HSE06+D3(BJ) gives a Lu substitutional on Hf in HfVS4 (hafnium vanadium sulfide) (space group No. 164) (1/6 substitution) (remark: doubtful: it includes the strain energy of another functional's geometry) a substitution energy of 1.03 eV.
HSE12 gives a (100) film of KNa2VO4 (potassium sodium vanadium oxide) (slab thickness of about 14 Å, indexed in the ordered cell, O atoms nearest the surface replaced with Se) a CBM depth below vacuum of 3.92 eV.
AM05 gives a neutral Sc-on-Ga antisite in Sc6Ga2O (space group Fm-3m) (36-atom cell, from the pure elements) (remark: doubtful: it includes the strain energy of another functional's geometry) a defect formation energy of 2.01 eV.
r²SCAN+rVV10 gives intermetallic CoNi3Cu2 (110) (space group No. 99) (slab thickness = 7.0 Å) a net magnetic moment μ of 0.68 μB/atom.
GGA-PBEsol gives Ni3Sn2Sb2 (nickel tin antimonide) (space group No. 8) a computed band gap of 0.00 eV.
HISS gives Au2RbPSe4 (010) (space group No. 23) (slab thickness = 8.0 Å) (remark: doubtful: it includes the strain energy of another functional's geometry) a γ_surf of 0.08 J m-2.
GGA-PBEsol gives HfWS4 (hafnium tungsten sulfide) (space group No. 4) a cell volume per atom of 17.3 Å³ per atom.
r²SCAN gives LaYO3 (lanthanum yttrium oxide) (space group No. 148) a computed band gap of 4.52 eV.
r²SCAN+D3(BJ) gives a sheet of MgB2F8 (space group No. 12) (1L nanosheet) a cleavage energy E_cl of 0.26 J m-2.
WC predicts that a Ni substitutional on Li (site 1 of 2) in Li2PbF6 (lithium lead fluoride) (space group No. 146) (1/8 substitution) (remark: doubtful: the moment doesn't fit the electron count, so bands are partly filled on this k-mesh) has a computed largest gap near E_F of 0.643 eV and a computed gap between the highest occupied and lowest unoccupied levels of 0.000 eV.
GGA-PBEsol gives Hf3Ti5Si8 (hafnium titanium silicide) (space group No. 6) a mean density of states in a window of roughly ±0.4 eV centred on E_F of 0.367 states/eV per atom.
r²SCAN+rVV10 predicts that intermetallic VCr2Mn (110) (space group No. 216) (slab thickness = 10.0 Å) (remark: doubtful) has a computed band gap of 0.00 eV.